First-principles data

Within PBEsol+U, ordered Sn0.5Si0.5O2 (F-43m) is found to have an average electron effective mass of 0.49 m_0. Na2CO3 (P63/mmc) (+4.5% biaxial (0001) strain at constant perpendicular cell length) was studied in DFT-r2SCAN, where its average electron effective mass equals 0.61 m_0. Within rev-vdW-DF2, YNbO4 (P21) (-1% biaxial strain in the (001) plane) is found to have an average electron effective mass of 1.65 m_0. ordered Sr0.5Ca0.5ZrO3 (Imm2) was studied in revPBE, where its average electron effective mass equals 0.74 m_0.